{"compound": "CdZnSeS", "space_group": "P3m1", "method": "DFT (r2SCAN)", "electrons per atom (filled shells, S 3p)": 5.2, "band centre from the valence band top (filled shells, S 3p) [eV]": -2.31}
{"compound": "La3NiAl2O9", "space_group": "P-3m1", "method": "r2SCAN+U", "electrons per atom (filled shells, Al 3p)": 0.6, "band centre from the Fermi level (filled shells, Al 3p) [eV]": -4.83, "electrons per atom (filled shells, O 2p)": 5.0, "band centre from the Fermi level (filled shells, O 2p) [eV]": -3.05}
{"compound": "NiPtCuSn", "space_group": "Pmmm", "method": "DFT (r2SCAN)", "electrons per atom (filled shells, Sn 5s)": 1.4, "band centre from the Fermi level (filled shells, Sn 5s) [eV]": -8.62, "electrons per atom (filled shells, Sn 5p)": 2.9, "band centre from the Fermi level (filled shells, Sn 5p) [eV]": -4.87}
{"compound": "Ga2AlTe3", "space_group": "C2/m", "method": "r2SCAN+rVV10", "electrons per atom (filled shells, Ga 4s)": 1.2, "band centre from the valence band top (filled shells, Ga 4s) [eV]": -6.35, "electrons per atom (filled shells, Ga 4p)": 1.9, "electrons per atom (filled shells, Al 3p)": 1.9, "electrons per atom (filled shells, Te 5s)": 1.7, "band centre from the valence band top (filled shells, Te 5s) [eV]": -11.09}